Task: estimate the GGA-PBEsol result for a neutral scandium antisite on the platinum site in orthorhombic Sc3PtC (space group No. 74) (30-atom host supercell, chemical potentials taken from the elemental phases).
Answer: E_f 3.33 eV

Q: What does HISS give for monoclinic BaSbAs (010) (space group No. 11) (d_slab = 10.7 Å) (remark: doubtful)?
A: The density of states within about 0.2 eV of the Fermi energy is 0.409 states/eV per atom.

Task: estimate the HSE result for trigonal TiMo2 (0001) (space group No. 164) (d_slab = 8.3 Å).
Answer: theoretical E_gap 0.00 eV

Q: What does GGA-PBEsol give for triclinic In7SnAs5Sb (space group No. 1) (two solute atoms near each other) (remark: doubtful)?
A: The binding energy Eb of the defect pair (negative for attraction) is -0.154 eV.